Calculated properties

Formula & Theory & Remark & Thermochemical threshold energy at 0 K [eV] \\
\hline
dissociative ionization of gas-phase CH$_{3}$ by electron impact to give CH$_{2}$⁺ + H + 2e⁻ & B2GP-PLYP-D3(BJ)//ωB97X-D3(BJ) & not checked against measurements & 14.92 \\
gas-phase dissociative ionization e⁻ + SiHEt2 → SiHEt + C2H5⁺ + 2 e⁻ & PBE0-D3(BJ)//ωB97X-D3(BJ) & not checked against measurements & 10.81 \\